{"formula": "Dy2NbO8Ta", "sg": "P2, no. 3", "xc": "DFT (PBEsol)", "remark": "doubtful: the cells may be in different spin or electronic states, so their differences needn't come from the stated change", "mean separation ⟨d⟩ between tantalum and its 6 closest neighbors [Å]": 2.014}
{"formula": "O4TiV(010) surface", "sg": "Cmmm, no. 65", "case": "12.9 Å slab", "xc": "r2SCAN meta-GGA", "total magnetic moment per atom [μB per atom]": 0.2}
{"formula": "HgMgOS5Si2", "sg": "P1, no. 1", "xc": "r2SCAN+D3(BJ)", "remark": "doubtful: it includes the strain energy of another functional's geometry", "E_form [eV atom⁻¹]": -0.9}
{"formula": "ZrTiN2", "sg": "P4/mmm", "case": "neutral Zr vacancy, 32-atom cell", "xc": "DFT (PBEsol)", "electronic density of states near the Fermi level (within about 0.4 eV) [states/eV per atom]": 0.388}